Computed values

orthorhombic InGaPAs in Pmm2, No. 25
functional: DFT (LDA)
volume: 23.4 Å³/atom

tetragonal ScIn3 intermetallic in I4/mmm, No. 139, on the lattice of YIn3
functional: DFT-PBEsol
N(E) within ~0.2 eV of EF: 0.603 states/eV per atom
Fermi velocity averaged over the Fermi surface: 6.506 10⁵ m/s
ħω_p (directional average): 5.588 eV
intraband plasma frequency ωp (E ∥ ab): 5.459 eV
ħω_p,c: 5.838 eV
directionally averaged resistivity–mean free path product: 11.24 10⁻¹⁶ Ω m²

Al2SnSe in I-42d
functional: r²SCAN+D3(BJ)
remark: doubtful
harmonic mean of the directional hole effective masses: 0.489 m_0

Ge2C in Imm2
functional: TM
N(E) within ~0.2 eV of EF: 0.087 states/eV per atom

tetragonal lead titanium niobium oxide (Pb2TiNbO6) in P4/mmm, No. 123
functional: DFT-HSE06
N(E) within ~0.2 eV of EF: 0.203 states/eV per atom

triclinic CdB2ZrS3O3 in P1, No. 1
functional: HISS
remark: without LO-TO splitting
ω_max(Γ): 1331 cm^-1

hexagonal hafnium ruthenium aluminum carbide (Hf4RuAlC2) in P-6m2, No. 187
functional: DFT-HSE06
theoretical electronic band gap: 0.00 eV

Hf4AsSnN2 in P-6m2
functional: HISS
N(E) within ~0.2 eV of EF: 0.228 states/eV per atom

hexagonal WNbCSn in P-6m2, No. 187
functional: rev-vdW-DF2
N(E) within ~0.2 eV of EF: 0.670 states/eV per atom

trigonal InGa3PSb3 in P3m1, No. 156
functional: mBEEF
N(E) within ~0.2 eV of EF: 0.066 states/eV per atom

monoclinic InAl4Sb4P in Cm, No. 8
functional: DFT-r2SCAN
formation enthalpy: -0.31 eV atom⁻¹

chalcopyrite MgSiP2, +0.75% shear strain between [100] and [001]
functional: DFT-r2SCAN
E_strained − E_unstrained: 0.207 meV/atom
τ: 0.424 GPa

rock-salt CaO in Fm-3m, No. 225, -0.8% uniaxial strain along [110]
functional: M11-L
theoretical direct band gap: 4.626 eV
measured: unstrained CaO (NaCl type, Fm-3m): smallest direct gap = 6.88 eV (single crystal, 2 K, direct gap at X point)

orthorhombic Rb2GeAs2 in Ibam, No. 72
functional: SCAN+rVV10
harmonic mean of the directional hole effective masses: 0.962 m_0

monoclinic SrPbC4N4S4 in C2, No. 5, on the lattice of BaPbC4N4S4
functional: DFT-HSE06
theoretical electronic band gap: 3.92 eV

rhombohedral barium gold nitride (Ba2AuN) in R-3m, No. 166
functional: DFT-PBEsol
conduction-band effective mass: 0.20 m_0